Simulation summary

PBEsol ΔSCF on r²SCAN+rVV10 geometries run on pristine copper (111) substrate, surface Cu atom (bonded to 9 Cu, and to O of the adsorbate; 0.1 Å above the adsorbate-free surface's top heavy atom; one of 2 alike) beside reacted SO2Cl2 (split into O2S (on Cu) and 2 × Cl (on Cu)), adsorption density 1.14 nm⁻² (remark: its lab check passed, but had no case like this; other products may be lower) finished: core-level Cu 2p3/2 binding energy (from the Fermi level, calibrated to one measured line) = 932.55 eV, core-level Cu 2p3/2 binding-energy shift (relative to the substrate's own line) = -0.26 eV